{"formula": "CuOs9", "sg": "#164", "xc": "DFT (PBE)", "ρ [g/cm³]": 20.85, "decomposition energy (negative if stable) [meV atom⁻¹]": 40, "E_coh [eV/atom]": 7.88, "N(EF) [per eV per atom]": 0.63}
{"formula": "Na2UF8", "sg": "I4/mmm", "xc": "r2SCAN+U", "average volume per atom [Å3/atom]": 14}